Computed values

Ag₄PtPdY₆ (I4/mmm, #139); BEEF-vdW; formation energy: -0.6 eV/atom